Compound  Symmetry  Case  Method  Remark  Result
ordered Na₀.₅Li₀.₅ScS₂  P3m1  -  PBEsol  -  harmonic average of the effective mass of holes over crystal directions 0.494 m_e
CoPd₂NiSi₄  Pm  -  LDA  doubtful: it includes the strain energy of another functional's geometry  formation energy per atom -0.6 eV atom⁻¹
RuNi₃Cu₄  P4̄m2  -  PBEsol  -  formation energy per atom 0.1 eV atom⁻¹
Cs2PbHgCl6  Fm-3m  -2.4% uniaxial strain along [111]  PBEsol  -  V/N 32 Å³ per atom
Pb₃MoO₆  C2/m  (001) in-plane biaxial strain of -1%  r2SCAN  -  harmonic average of the effective mass of holes over crystal directions 0.580 m_e; optical transition energy (median) 4.634 eV; strain-induced change in total energy 1.395 meV atom⁻¹; direction-averaged in-plane stress σ_ip (positive for tension) -1.315 GPa
Y₃Pt₂Au₃  P6̄2m  -  LDA  -  D(E) averaged from about 0.2 eV below to about 0.2 eV above E_F 0.649 states/eV per atom
Nb₇W₆O₃₀  P3  -  r2SCAN  -  D(E) averaged from about 0.4 eV below to about 0.4 eV above E_F 0.361 states/eV per atom
Ti₄Ni₅Ga  P4/mmm  -  PBEsol  -  formation energy per atom -0.4 eV atom⁻¹